First-principles data

HfZr2TaS8 (C2/m), Se substituting for S (site 3 of 4), 1 in 16 by rVV10 → density of states within about 0.4 eV of the Fermi level 0.310 states/eV per atom
TiZr2Co2Ge4 (Cm, monoclinic) by r²SCAN+rVV10 → density of states within about 0.4 eV of the Fermi level 0.601 states/eV per atom